F4 K1 in P4/mbm; r²SCAN; splitting of the top two valence bands: 0.00 eV
Li2 O11 Ta4 in R$\bar{3}$c; r²SCAN; splitting of the top two valence bands: 0.00 eV
Pr2O2Te in I4/mmm; r²SCAN; splitting of the top two valence bands: 0.80 eV
Br12 Cl1 La7 in R$\bar{3}$; r²SCAN+rVV10; splitting of the top two valence bands: 0.62 eV
Br3 Cs1 Li2 in Pbcn; r²SCAN+rVV10; splitting of the top two valence bands: 0.00 eV
In2 Na1 O6 Sb1 in R3; r²SCAN; splitting of the top two valence bands: 0.04 eV
BaGeMoO6 in P312; r²SCAN; splitting of the top two valence bands: 0.25 eV
Al1 Ge1 Li1 in F$\bar{4}$3m; r²SCAN; splitting of the top two valence bands: 0.00 eV